Computed values

| Formula | Case | Theory | Remark | dTS(Hf–N), reacting atoms [angstrom] | dTS(Hf–Cl), reacting atoms [angstrom] | dTS(Cl–W), reacting atoms [angstrom] | dTS(N–W), reacting atoms [angstrom] |
|---|---|---|---|---|---|---|---|
| clean W(110) | reaction [C6H6N]* + HfCpCl3 → Cl* + [C6H6N]Hf(C5H5)Cl2* (HfCpCl3 = trichloro(cyclopentadienyl)hafnium) at a full inhibitor layer of aniline (bound by aniline → C6H6N* + ½ H2; 2.7 per nm²), 1.48 nm² cell | r2SCAN+rVV10 | an unconfirmed saddle | 3.03 | 2.88 | 3.48 | 2.74 |